{"formula": "interstitial O near the Al2O3/Al0.25Ga0.75N(0001) interface", "case": "0.9 Å into the amorphous Al2O3 from interface 1, the Ga face, (0001), of Al0.25Ga0.75N against Al2O3, bonded to 3 Al at charge +1, bonded to 3 Al at charge -2", "xc": "TASK", "remark": "one site in one model; a metastable level in HSE06; the same calculation in HSE06 missed its lab check", "Et − Ev (-1/-2), Al0.25Ga0.75N [eV]": 1.06}
{"formula": "amorphous In-Ga-O with In:Ga = 3:1", "case": "In atom (bonded to 6 O; 2.63 Å from the defect) at interstitial H (charge -1; as a hydroxyl; nearest metals Ga at 2.4 Å, In at 2.6 Å, In at 2.7 Å, In at 2.8 Å and In at 2.9 Å)", "xc": "LAK on r2SCAN geometries", "remark": "such values missed their lab check, which had only other elements; a learned potential made the glass; metals trap two of the electrons, and in HSE06 such forms are almost never as stable as charge +1; includes a lasting rearrangement of the glass", "indium-115 quadrupolar coupling C_Q [MHz]": -239}
{"formula": "3-atom Pt cluster on θ-TaN(0001) with a full layer of NH in the sites of the next N", "case": "most stable structure that is 3D or stands on the surface", "xc": "GGA-PBEsol", "remark": "an idealized termination", "d_min(Pt-Pt) in the cluster [Å]": 2.42, "nearest-neighbor distance to a surface N atom [Å]": 2.10, "Bader net charge on the supported cluster (positive = electron-deficient) [e]": -0.17, "net Hirshfeld spin moment of the cluster [μB]": 0.0, "metal–support adhesion energy of the whole cluster, with the free cluster held in its adsorbed shape (positive if bound) [eV]": 2.72}
{"formula": "bare TiN(100)", "case": "N atom (bonded to 2 C and Si, and to Ti of the surface) of intact adsorbed SiH3(NMe2), coverage 0.86 per nm²", "xc": "PBEsol ΔSCF on r2SCAN+rVV10 geometries", "remark": "its lab check passed, but had no case like this; the hole is probably overscreened in this small cell", "N 1s BE (vs. EF, one-point calibration to experiment) [eV]": 399.84, "N 1s chemical shift referenced to the substrate's own N 1s line [eV]": 2.41}
{"formula": "GaAs", "sg": "F-43m", "case": "H_i at the Ga core of the perfect 60° dislocation, Burgers vector 1/2⟨110⟩, line along ⟨110⟩, glide plane (111), core structure: glide set, with a 5/7 ring and a single period, one defect per 16.0 Å of line", "xc": "HSE06 on r2SCAN geometries", "remark": "the same calculation in r2SCAN missed its lab check in Si; includes the potential of a charged line, which depends on the cell", "segregation energy from the bulk (charge state +1) to the dislocation core (charge state -1), Fermi level at mid-gap, sign chosen so that positive means attraction [eV]": 1.20, "dislocation binding energy of the defect with charge +1, positive if attractive [eV]": 0.63, "dislocation binding energy of the defect with charge -1, positive if attractive [eV]": 1.67}
{"formula": "HfC", "sg": "Fm-3m", "case": "Na on Hf's site", "xc": "r²SCAN", "remark": "not checked against measurements", "heat of solution of sodium (references: bulk Na and bulk Hf) [eV]": 7.35}
{"formula": "substitutional Zr at the Si site 3.0 Å below the Co/Si-terminated CoSi(100) surface", "xc": "RPBE on rescaled rev-vdW-DF2 geometries", "remark": "the same calculation in rev-vdW-DF2 missed its lab check on pure metals; the clean slab may be magnetic", "formation energy of substitutional Zr on the Si site (referenced to the elemental solids) [eV]": 1.21}
{"formula": "OCCH2CC(O)O* dissociation into CH2CC(O)O* and CO* on Ir(100)", "xc": "rev-vdW-DF2", "remark": "not checked against measurements", "energy of reaction with all species adsorbed separately [eV]": -0.79}
{"formula": "diamond (C)", "case": "Ge–C defect pair (Ge_C–C_i), spin-1/2 center with charge +1 and roughly C1 symmetry", "xc": "HSE", "summed spin population Σρ(C) [electrons]": 0.99, "summed spin population Σρ(Ge) [electrons]": 0.01}
{"formula": "antiferrodistortive SrTiO3", "case": "Tc-on-Ti substitution, charge 0, spin 3/2, about C1 symmetry, nucleus: O with 1 Tc at 1.97 Å, 1 Ti at 1.99 Å and 3 Sr at 2.65 to 2.77 Å, 1.97 Å from the atom with the most spin", "xc": "HSE", "remark": "some of the distortion may be the host's own", "isotropic hyperfine parameter a for ¹⁷O [MHz]": -0.64, "anisotropic part b of the ¹⁷O hyperfine interaction (A∥ = a_iso + 2b) [MHz]": 3.02, "oxygen-17 quadrupole coupling constant (QCC) [MHz]": -3.08, "quadrupole asymmetry parameter": 0.04, "spin density integrated over the atom's Voronoi cell [electrons]": 0.111, "PAW-sphere s spin population of the atom [electrons]": 0.001}
{"formula": "4H-SiC(0001), with one OH on each top Si atom", "case": "ordered monolayer of the silanetriol C6H7F9O3Si (O-H* + R-Si(OH)3 → O-Si(OH)2R* + H2O, R = 1H,1H,2H,2H-perfluorohexyl), 1-molecule cell, 2.44 molecules/nm²", "xc": "rev-vdW-DF2", "remark": "this kind of calculation missed its lab check; on the hexagonally stacked one of this polytype's two terraces; such tilts were far too large; the silanes aren't cross-linked", "tilt angle of the tails relative to the surface normal [deg]": 56}
{"formula": "CH3N(CH3)CH2CH2NCH2(ads) on CoSi2(110) with Co/Si termination", "xc": "optB88-vdW//rev-vdW-DF2", "remark": "the same calculation in rev-vdW-DF2 missed its lab check", "ΔE_ads (negative for stable adsorption) [eV]": -2.71, "formation energy relative to CH4(g), NH3(g) and H2(g) [eV]": 3.40}
{"formula": "I adatom on Ru(0001) with a preadsorbed N,N′-dimethylacetamidinate coverage of 3.1 nm⁻²", "case": "1.59 nm² cell, Me-amd: N,N'-dimethylacetamidinate", "xc": "r2SCAN+rVV10//rev-vdW-DF2", "remark": "the same calculation in rev-vdW-DF2 missed its lab check on clean surfaces; the clean surface's cell may differ in width", "change in E_ads with respect to the pristine surface (positive = less strongly bound) [eV]": 0.49}
{"formula": "rutile (TiO2)", "case": "Mn-on-Ti substitution, charge -1, spin 2, about D2h symmetry, nucleus: Mn with 6 O at 1.94 to 2.09 Å, part of the defect and with the most spin", "xc": "DD-PBE0 on HSE06 geometries", "spin density integrated over the atom's Voronoi cell [electrons]": 3.654}
{"formula": "gaseous Mo(NtBu)F2", "case": "name: (tert-butylimido)difluoromolybdenum", "xc": "G0W0@ωB97X-D3(BJ)//ωB97X-D3(BJ)", "remark": "not checked against measurements", "negative of the energy of occupied level 7 relative to vacuum, counted from the highest, degenerate levels grouped [eV]": 13.6, "negative of the energy of occupied level 8 relative to vacuum, counted from the highest, degenerate levels grouped [eV]": 13.9, "negative of the energy of occupied level 9 relative to vacuum, counted from the highest, degenerate levels grouped [eV]": 13.9, "negative of the energy of occupied level 10 relative to vacuum, counted from the highest, degenerate levels grouped [eV]": 14.3, "negative of the energy of occupied level 11 relative to vacuum, counted from the highest, degenerate levels grouped [eV]": 14.4, "negative of the energy of occupied level 12 relative to vacuum, counted from the highest, degenerate levels grouped [eV]": 14.4}
{"formula": "amorphous Ga-Zn-O with Ga:Zn = 2:1", "case": "O atom (bonded to 2 Ga and 1 Zn; 3.85 Å from the defect) at an O vacancy (charge +2; the missing O was bonded to 2 Ga and 1 Zn; nearest metals Ga at 1.9 Å, Ga at 2.2 Å, Zn at 2.5 Å, Ga at 3.4 Å and Ga at 3.5 Å)", "xc": "r²SCAN", "remark": "such values missed their lab check; a learned potential made the glass", "¹⁷O quadrupolar coupling constant C_Q [MHz]": 5.18, "η (EFG)": 0.70}